Formula & Case & Functional & Result \\
\hline
gaseous Zr(NMe2)3(SH) & - & PBE0-D3(BJ) & Zr-N bond distance, center to ligand 2.028 Å; Zr-S bond distance, center to ligand 2.513 Å; IAO partial charge of the central Zr atom 1.29 e; Q_Bader of the central Zr 2.32 e \\
transition state of the gas-phase reaction Zr(N(CH3)2)4 + cyclo[NHSiH2NHSiH2] → Zr(cyclo[NSiH2NHSiH2])(N(CH3)2)3 + HN(CH3)2 & singlet path; second reactant: a molecular model of a silazane ring of two Si; surface modeled: silicon nitride & ωB97X-D3(BJ) & breaking zirconium–nitrogen bond distance 2.24 Å; Zr–N Mayer BO (bond being broken) 0.57; breaking hydrogen–nitrogen bond distance 1.22 Å; H–N Mayer BO (bond being broken) 0.50; incipient Zr–N bond distance 2.36 Å; Mayer bond order (MBO) of the Zr–N bond being formed 0.40 \\
first transition state in the aqueous cleavage of the Zr-N bond of Zr(OH)3-NHZr(OH)3 (a cluster model of the oxidised surface of a nitride of Zr) by F⁻ & 3 further explicit waters, etchant at 1 mol/L, a path on which the metal first binds the new group; at this point: Zr-F forms & B3LYP-D4/C-PCM & Zr-N bond distance (bond to the leaving group) 2.294 Å; magnitude of the imaginary wavenumber 108 cm⁻¹; Zr···F distance for the bond being formed 2.875 Å; angle between the forming bond and the leaving-group bond 89 degrees \\
intermediate of the gas-phase reaction Zr(N(CH3)2)4 + cyclo[OSiH2OSiH2] → Zr(OSiH2OSiH2N(CH3)2)(N(CH3)2)3 & singlet, with both the old and the new bonds; second reactant: a molecular model of a siloxane ring of two Si; surface modeled: silica & ωB97X-D3(BJ) & d(Zr–N) for the bond broken by the reaction 2.27 Å; Zr-N Mayer bond order (bond broken by the reaction) 0.46; d(Si–O) for the bond broken by the reaction 1.79 Å; Si-O Mayer bond order (bond broken by the reaction) 0.73; Zr–O distance (bond formed in the reaction) 2.25 Å; MBO of the Zr–O bond that forms in the reaction 0.29 \\
second intermediate in the aqueous cleavage of the Zr-N bond of Zr(OH)3-NH2 (a cluster model of the oxidised surface of a nitride of Zr) by H3PO4 & 3 further explicit waters, etchant at 1 mol/L, a path on which the metal first binds the new group; at this point: with the bond whole and a new group other than water on the metal & B3LYP-D4/C-PCM & Zr-N bond distance (bond to the leaving group) 2.354 Å \\
reactant complex of the gas-phase reaction Zr(N(CH3)2)4 + SiH3OH → Zr(N(CH3)2)3(OSiH3) + HN(CH3)2 & singlet; second reactant: a molecular model of a lone silanol, in its smallest model; surface modeled: silica & ωB97X-D3(BJ) & d(Zr–N) for the bond broken by the reaction 2.24 Å; Zr-N Mayer bond order (bond broken by the reaction) 0.50; d(H–O) for the bond broken by the reaction 0.96 Å; H-O Mayer bond order (bond broken by the reaction) 0.93; Zr–O distance (bond formed in the reaction) 2.29 Å; MBO of the Zr–O bond that forms in the reaction 0.32 \\
gas-phase reaction Zr(N(CH3)2)4 + HOSiH2OSiH2OH → Zr(OSiH2OSiH2OH)(N(CH3)2)3 + HN(CH3)2 & second reactant: a molecular model of a pair of neighbouring silanols; surface modeled: silica & ωB97X-D3(BJ) & length of the first reactant's zirconium–nitrogen bond undergoing reaction 2.05 Å; Mayer bond order of the reacting Zr-N bond in the first reactant 0.90; Hirshfeld charge q_Zr in reactant 1 0.67 e; H-O distance (shorter reacting bond in the second reactant) 0.96 Å; H-O Mayer bond order (shorter reacting bond in the second reactant) 0.94; H-O distance (longer reacting bond in the second reactant) 0.97 Å \\
the first transition state in the aqueous cleavage of the Zr-N bond of ZrF3-NHZr(OH)3 (a cluster model of the oxidised surface of a nitride of Zr) by HF2⁻ & 3 further explicit waters, etchant at 1 mol/L, a path on which the metal first binds the new group; at this point: Zr-F forms & B3LYP-D4/C-PCM & Zr-N bond distance (bond to the leaving group) 2.265 Å; magnitude of the imaginary wavenumber 85 cm⁻¹; Zr···F distance for the bond being formed 3.341 Å; angle between the forming bond and the leaving-group bond 81 degrees \\
second transition state in the aqueous cleavage of the Zr-N bond of ZrF3-NHZr(OH)3 (a cluster model of the oxidised surface of a nitride of Zr) by F⁻ & 3 further explicit waters, etchant at 1 mol/L, a path on which the metal first binds the new group; at this point: Zr-N breaks & B3LYP-D4/C-PCM & Zr-N bond distance (bond to the leaving group) 3.513 Å; magnitude of the imaginary wavenumber 108 cm⁻¹ \\
metathesis reaction ZrF4(g) + SiH3N(CH3)2(g) → Zr(N(CH3)2)F3(g) + SiH3F(g) & - & ωB97X-D3(BJ) & interatomic distance R(Zr-N) of the newly created bond in the first product 2.00 Å; first-product Mayer bond order for the newly created Zr–N bond 0.99; charge on Zr in the first product from Hirshfeld population analysis 0.91 e; length of the newly formed Si–F bond in the second product 1.61 Å; Mayer bond order of the new Si-F bond in the second product 1.06; q(Si) (Hirshfeld, second product) 0.43 e \\
gaseous Zr(NH2)(OMe)3 & - & PBE0-D3(BJ) & Zr-N bond distance, center to ligand 2.052 Å; Zr-O bond distance, center to ligand 1.924 Å; IAO partial charge of the central Zr atom 1.59 e; Q_Bader of the central Zr 2.61 e \\
gaseous Zr(NMe2)⁻ & triplet, anion of: (dimethylamido)zirconium & ωB97X-D3(BJ) & Zr–N distance 2.079 Å \\
gas-phase reaction Zr(N(CH3)2)4 + SiH(NH2)3 → ZrH(N(CH3)2)3 + Si(NH2)3(N(CH3)2) & second reactant: a molecular model of a hydride on nitride; surface modeled: silicon nitride & ωB97X-D3(BJ) & length of the first reactant's zirconium–nitrogen bond undergoing reaction 2.05 Å; Mayer bond order of the reacting Zr-N bond in the first reactant 0.90; Hirshfeld charge q_Zr in reactant 1 0.67 e; second reactant's reacting Si–H bond length 1.49 Å; Mayer's bond order for the reacting silicon-hydrogen bond in the second-listed reactant 0.95; Si Hirshfeld charge (reactant 2) 0.42 e \\
Zr(OH)3-NHZr(OH)3 in water & before any attack on the bond shown by the dash, its lowest tautomer has a proton moved & B3LYP-D4/C-PCM & Zr-N bond distance (bond to the leaving group) 2.279 Å \\
intermediate in the aqueous cleavage of the Zr-N bond of Zr(OH)3-NH2 (a cluster model of the oxidised surface of a nitride of Zr) by HF with H3O⁺ & 3 further explicit waters, etchant at 1 mol/L, its parts already together, a path on which the metal first binds the new group; at this point: with the bond whole and a new group other than water on the metal & B3LYP-D4/C-PCM & Zr-N bond distance (bond to the leaving group) 2.390 Å; Zr–F bond distance (new bond) 1.982 Å; angle between the newly bound group and the leaving group at the reaction center 85 degrees \\
gaseous Zr(NEt2)⁺ & triplet, rearranged, cation of: (diethylamido)zirconium & ωB97X-D3(BJ) & Zr–N distance 1.918 Å \\
gaseous Zr(NHMe)(OMe)3 & - & PBE0-D3(BJ) & Zr-N bond distance, center to ligand 2.045 Å; Zr-O bond distance, center to ligand 1.925 Å; IAO partial charge of the central Zr atom 1.57 e; Q_Bader of the central Zr 2.59 e \\